an O vacancy with 2 La in place of 2 Hf beside it near the interface of monoclinic HfO2(001) on amorphous SiO2, 0.2 Å into the monoclinic HfO2 from interface 1
functional: TASK
remark: one site in one model; one charge is only metastable; the defect moves or rebonds away from this site; the same calculation in HSE06 missed its lab check
(0/-1) charge transition level above the VBM of monoclinic HfO2: 5.82 eV